crystal, space group, system, functional, remark, result
"Be-substituted Pbca Hf0.5Zr0.5O2 (antipolar orthorhombic), Be/(all cations) = 3.12%, compensating O vacancy site fraction = 1.56%", -, "in-plane cell vectors of the polar phase's (111) plane scaled by +2% biaxial strain, own orientation of lowest energy, one special quasi-random Zr16Hf15BeO63 cell", DFT-PBEsol, not checked against measurements, shortest pseudocubic lattice parameter 5.061 angstrom; median of the three pseudocubic lattice parameters 5.108 angstrom; longest pseudocubic lattice parameter 5.288 angstrom
beta-silicon nitride, "P63/m, #176", "defect pair of a substitutional Ti impurity at the Si site and a substitutional C impurity at the Si site, charge state -1, total spin 1/2, point group approx. Cs", PBEsol on HSE06 geometries, -, total spin population on the C atoms 0.06 electrons; total spin population on the N atoms 0.13 electrons; total spin population on the Si atoms 0.10 electrons; total spin population on the Ti atoms 0.70 electrons